First-principles data

compound; system; method; remark; result
extra H atom at an interstitial site near the amorphous ZrO2/amorphous Al2O3 interface; 0.6 Å into the amorphous Al2O3 from interface 1, bonded to 1 O at charge +1, bonded to 1 Al + 1 Zr at charge -1; HSE06 hybrid DFT; "one site in one model; a metastable level; the H stays a proton, with its electrons on the stack's own atoms; this method missed its lab check"; "thermodynamic charge-state transition energy (+1/0) measured from the valence band top of amorphous ZrO2 4.64 eV; thermodynamic transition level (+1/0), energy below the conduction band minimum of amorphous ZrO2 0.42 eV; thermodynamic charge-state transition energy (+1/0) measured from the valence band top of amorphous Al2O3 4.67 eV; thermodynamic transition level (+1/0), energy below the conduction band minimum of amorphous Al2O3 0.77 eV; thermodynamic charge-state transition energy (0/-1) measured from the valence band top of amorphous ZrO2 2.95 eV; thermodynamic transition level (0/-1), energy below the conduction band minimum of amorphous ZrO2 2.11 eV"
extra H atom at an interstitial site near the amorphous ZrO2/amorphous SiO2 interface; 1.3 Å into the amorphous SiO2 from interface 1, bonded to 1 O at charge +1, bonded to 1 Si at charge -1; TASK; "one site in one model; a metastable level in HSE06; the H stays a proton, with its electrons on the stack's own atoms; its depth differs with its charge; the same calculation in HSE06 missed its lab check"; thermodynamic charge-state transition energy (0/-1) measured from the valence band top of amorphous ZrO2 1.42 eV